Calculated properties

| crystal | case | method | remark | result |
|---|---|---|---|---|
| thermal atomic layer deposition of RuAl from Ru(CO)5 followed by AlH(CH3)2 on the Al-terminated RuAl(100) surface | doses: 10 Pa for 2 s then 100 Pa for 10 s, with 5 s purges | a mean-field microkinetic model on r2SCAN+rVV10//rev-vdW-DF2 (worse than guessing on published processes) | this model missed its lab check; growth from the precursor alone may be false; the model has no sink for the precursor's carbon, so any that stays limits growth; some by-products' volatility is assumed; the cycles deposit an excess of the co-reactant's metal, with solid Al2O3 favoured; the co-reactant alone keeps depositing its own metal | net growth per cycle (GPC) of Ru at 400 °C 0.0051 atoms/nm² |
| thermal ALD of ruthenium on (10-15)-oriented ruthenium by sequential exposure to Ru(acac)2(CO)2 and HCOOH | doses: 10 Pa for 2 s then 100 Pa for 10 s, with 5 s purges, acac: acetylacetonate | a mean-field microkinetic model on rev-vdW-DF2 (worse than guessing on published processes) | this model missed its lab check; every site acts as a step edge in the model; the model has no sink for the precursor's carbon, so any that stays limits growth; no growth of Ru; that may be false, as this functional puts deposition too far uphill; not yet steady | net growth per cycle (GPC) of Ru at 200 °C 0.11 atoms/nm² |